Calculated properties

The initial uptake of MoO2Cl2 after the inhibitor 3-hexyne (100 Pa; a full layer wherever it stays) on clean Mo(110) surface versus an a-Ta2O5 surface with 4.7 OH groups per nm² (10 Pa precursor partial pressure) was studied in transition-state theory on r2SCAN+rVV10 (no better than guessing on published processes) (remark: this method missed its lab check on sticking probabilities; first steps on ideal surfaces, not a film's selectivity; one patch of a glass that a learned potential made; the slab has a lower form; this approach missed its lab check on selectivity; uptake on Mo(110) is rough; uptake on Ta2O5 may be too high), where its log10 of the uptake rate on Mo(110) over that on Ta2O5 (250 °C) equals -3.2, its log10 of the uptake rate on Mo(110) over that on Ta2O5 (400 °C) equals -3.5 and its log10 of the uptake rate on Mo(110) over that on Ta2O5 (550 °C) equals -3.7.